[HISS] RuAsSe (No. 14), (110) slab, 8.2 Å thin film: computed bandgap = 0.94 eV
[GAM] KCuO₂ (No. 63), (100) slab, 6.7 Å thin film (remark: doubtful: the gap is so narrow that the bands may be crossed or inverted): computed bandgap = 0.05 eV
[vdW-DF2] Ag₂HgGeSeTe₃ (No. 8), (010) slab, 4.4 Å thin film: computed bandgap = 1.45 eV
[HSE06] Co₂PtPd (No. 129): computed bandgap = 0.00 eV
[PBEsol] 3R-CaGe₂, (11-20) slab, 9.9 Å thin film: computed bandgap = 0.00 eV
[PBEsol] Cu₂SiTe₃ (No. 43) (remark: doubtful: the gap is so narrow that the bands may be crossed or inverted): computed bandgap = 0.05 eV
[PBEsol] WCr₅ (No. 2): computed bandgap = 0.00 eV
[HSE06] Sc₄O₅ (No. 87), (001) slab, 4.3 Å thin film: computed bandgap = 0.44 eV
[PBEsol] RbKS (No. 62), (001) slab, 9.4 Å thin film: computed bandgap = 1.81 eV
[r2SCAN] rock-salt NpS, (001) slab, 5.4 Å thin film: computed bandgap = 0.00 eV
[HSE06] Ag2GeS2Se (Cmc21): computed bandgap = 1.58 eV
[HISS] ordered In₀.₅Ga₀.₅P₀.₇₅As₀.₂₅ (No. 156), (11-20) slab, 8.0 Å thin film: computed bandgap = 2.45 eV